Calculated properties

Within LDA, Ni3Cd3S4 [Pm] (remark: doubtful) is found to have a density of states within about 0.2 eV of the Fermi energy of 0.310 states/eV per atom.
Zn4VN4 [No. 215] was studied in WC, where its density of states within about 0.2 eV of the Fermi energy equals 0.389 states/eV per atom, its spin polarization near the Fermi level equals 61.72 % and its maximum local spin moment equals 0.756 μB.
Within LAK, NbPtTe4 [No. 10] (using the VPtTe4 cell parameters) is found to have a density of states within about 0.2 eV of the Fermi energy of 0.592 states/eV per atom.
ReMoS4 [No. 187] was studied in PBE+D3(BJ), where its density of states within about 0.2 eV of the Fermi energy equals 0.564 states/eV per atom.
Within LDA, CoNi3Si4 [R3] (+2% biaxial strain in the (0001) plane) is found to have a density of states within about 0.2 eV of the Fermi energy of 0.339 states/eV per atom.
VNbSe4 [P-6m2] (-1.6% biaxial strain in the (0001) plane) was studied in PBE+D3(BJ), where its density of states within about 0.2 eV of the Fermi energy equals 0.597 states/eV per atom, its spin polarization near the Fermi level equals -15.50 %, its maximum local spin moment equals 0.855 μB, its energy relative to the unstrained structure equals 6.709 meV/atom and its mean in-plane stress (negative in compression) equals -3.139 GPa.
TaNiSi [F-43m] was studied in LDA, where its density of states within about 0.2 eV of the Fermi energy equals 0.714 states/eV per atom and its Fermi velocity averaged over the Fermi surface equals 3.894 10⁵ m/s.
Within r²SCAN+D4, La3Si2 [No. 127] (pressurized to 4 GPa) is found to have a density of states within about 0.2 eV of the Fermi energy of 0.993 states/eV per atom.
Within LAK, NbZn3 [Pm-3m] (on the lattice of MnZn3) is found to have a density of states within about 0.2 eV of the Fermi energy of 0.317 states/eV per atom and a Fermi velocity averaged over the Fermi surface of 5.843 10⁵ m/s.
Within PBEsol, B2 YAu [No. 221] is found to have a density of states within about 0.2 eV of the Fermi energy of 0.608 states/eV per atom, a Fermi velocity averaged over the Fermi surface of 6.092 10⁵ m/s, an isotropic shear modulus μ (Hill approximation) of 32.61 GPa, an E_VRH of 87.91 GPa, a C11 of 131.5 GPa and a C12 of 78.69 GPa.
gamma TiAl was studied in PBEsol, where its density of states within about 0.2 eV of the Fermi energy equals 0.928 states/eV per atom, its Fermi velocity averaged over the Fermi surface equals 3.608 10⁵ m/s, its isotropic shear modulus μ (Hill approximation) equals 72.23 GPa, its E_VRH equals 180.6 GPa, its C11 equals 207.9 GPa and its C12 equals 63.33 GPa. In experiments on TiAl (L1_0 (gamma), P4/mmm), the Young's modulus is 174.1 GPa (polycrystal, 298 K, single-phase, composition off-stoichiometric, electropolished, tensile test). In experiments on TiAl (γ, P4/mmm), the shear modulus is 70.1 GPa.
La2TiVO6 [Fm-3m] was studied in PBEsol, where its density of states within about 0.2 eV of the Fermi energy equals 0.416 states/eV per atom, its spin polarization near the Fermi level equals 24.26 % and its maximum local spin moment equals 0.918 μB.
Within PW91, rutile VO2 is found to have a density of states within about 0.2 eV of the Fermi energy of 0.489 states/eV per atom, a spin polarization near the Fermi level of 92.99 % and a maximum local spin moment of 0.917 μB.
Within rev-vdW-DF2, NbW2 [Fmmm] is found to have a density of states within about 0.2 eV of the Fermi energy of 0.456 states/eV per atom and a Fermi velocity averaged over the Fermi surface of 7.942 10⁵ m/s.
Ti6IrAu [No. 200] was studied in PBEsol, where its density of states within about 0.2 eV of the Fermi energy equals 1.220 states/eV per atom.
Within PBEsol, a free-standing 2D crystal of ordered W0.5Mo0.5Te2 (biaxial in-plane strain ε = +1%) (remark: doubtful) is found to have a density of states within about 0.2 eV of the Fermi energy of 0.181 states/eV per atom.
Within r2SCAN, InGaPSb [No. 156] (biaxially strained by +1.6% in the (0001) plane) is found to have a density of states within about 0.2 eV of the Fermi energy of 0.124 states/eV per atom.
Within PW91, Ni2CuAl3 [No. 99] (+2.4% [001] uniaxial strain) is found to have a density of states within about 0.2 eV of the Fermi energy of 0.347 states/eV per atom, an energy relative to the unstrained structure of 2.782 meV/atom and a uniaxial stress σ (positive in tension) of 2.833 GPa.
Within r2SCAN, SrHg2 [No. 191] is found to have a density of states within about 0.2 eV of the Fermi energy of 0.586 states/eV per atom, an isotropic shear modulus μ (Hill approximation) of 15.55 GPa, an E_VRH of 40.87 GPa, a C11 of 80.09 GPa, a C12 of 44.35 GPa and a C13 of 21.58 GPa.
FeCoPdMn [Pmmm] was studied in PBE, where its density of states within about 0.2 eV of the Fermi energy equals 1.439 states/eV per atom, its Fermi velocity averaged over the Fermi surface equals 2.674 10⁵ m/s, its spin polarization near the Fermi level equals -15.61 % and its maximum local spin moment equals 2.920 μB.
TaWC2 [No. 25] (biaxially strained by -1% in the (001) plane) was studied in PBE, where its density of states within about 0.2 eV of the Fermi energy equals 0.615 states/eV per atom, its Fermi velocity averaged over the Fermi surface equals 3.629 10⁵ m/s, its energy relative to the unstrained structure equals 4.998 meV/atom and its mean in-plane stress (negative in compression) equals -7.532 GPa.
WTiSi2 [No. 26] (+3% biaxial strain parallel to (001), zero out-of-plane strain) was studied in PBEsol, where its density of states within about 0.2 eV of the Fermi energy equals 0.727 states/eV per atom, its energy relative to the unstrained structure equals 34.89 meV/atom and its mean in-plane stress (negative in compression) equals 12.48 GPa.
Within LDA, PdZnAl6 [Pmmm] (-3% uniaxial strain along [100]) is found to have a density of states within about 0.2 eV of the Fermi energy of 0.327 states/eV per atom.
AuInS2 [No. 156] was studied in PBEsol, where its density of states within about 0.2 eV of the Fermi energy equals 0.178 states/eV per atom.
Within r2SCAN, CeB3C3 [No. 160] (remark: doubtful) is found to have a density of states within about 0.2 eV of the Fermi energy of 0.216 states/eV per atom and a spin polarization near the Fermi level of 43.89 %.
Within PBEsol, Sr2TiRuO6 [No. 87] (+1.5% [001] uniaxial strain) is found to have a density of states within about 0.2 eV of the Fermi energy of 0.278 states/eV per atom, a spin polarization near the Fermi level of -56.18 %, a maximum local spin moment of 1.336 μB, an energy relative to the unstrained structure of 1.861 meV/atom and a uniaxial stress σ (positive in tension) of 3.664 GPa.
Within PBEsol, Ga3NPAs [No. 156] (biaxially strained by -2.4% in the (11-20) plane) is found to have a density of states within about 0.2 eV of the Fermi energy of 0.075 states/eV per atom, an energy relative to the unstrained structure of 11.34 meV/atom and a mean in-plane stress (negative in compression) of -4.409 GPa.
ordered W0.5Mo0.5N [No. 187] was studied in RPBE, where its density of states within about 0.2 eV of the Fermi energy equals 0.567 states/eV per atom.
Within PBEsol, Co2PtNiSi4 [No. 6] (using the Ir2PtNiSi4 cell parameters) is found to have a density of states within about 0.2 eV of the Fermi energy of 0.293 states/eV per atom.
IrWO5 [No. 38] was studied in vdW-DF-cx, where its density of states within about 0.2 eV of the Fermi energy equals 0.262 states/eV per atom.
Within r2SCAN, AgAl3 [No. 187] (remark: doubtful) is found to have a density of states within about 0.2 eV of the Fermi energy of 0.418 states/eV per atom and a Fermi velocity averaged over the Fermi surface of 8.275 10⁵ m/s.
GaInY2N4 [No. 123] was studied in PBEsol (remark: doubtful), where its density of states within about 0.2 eV of the Fermi energy equals 0.068 states/eV per atom.